DFT results

Q: What does a mean-field microkinetic model on optB88-vdW//rev-vdW-DF2 (worse than guessing on published processes) give for Ir growth on Ir(111) by thermal ALD, half-cycle A: Ir(acac)(CO)2, half-cycle B: (CH3)2NNH2 (doses: 10 Pa for 2 s then 100 Pa for 10 s, with 5 s purges, acac: acetylacetonate) (remark: this model missed its lab check; the model has no sink for the precursor's carbon, so any that stays limits growth; unlimited, CVD-like growth from an endless supply of gas, with solid C favoured)?
A: The net GPC (Ir, 400 °C) is 9.8 atoms/nm².